Simulation summary

Measurements on Si3N4 (amorphous) find a band gap of 5.0 eV (stoichiometric). HSE predicts that Si3N4 [P2/m] has a theoretical bandgap of 5.0 eV.
r2SCAN0 gives Er6MnAl5O18 [P-1] (remark: 4f levels left out) a theoretical bandgap of 4.4 eV.